When Si–Br bond cleavage by F⁻ in Si(SiH₃)₃–Br (a cluster model of halogen-etched silicon) in aqueous solution (4 additional explicit water molecules, 1 M etchant, associative mechanism) is calculated with ωB97M-V/SMD//B3LYP-D4 (remark: this method missed its lab check), the relative electronic energy of the adduct intermediate (separated reactants set to zero) is -108.0 kJ mol⁻¹ and the electronic energy ΔE of the product complex referenced to the free reactants is -108.5 kJ mol⁻¹.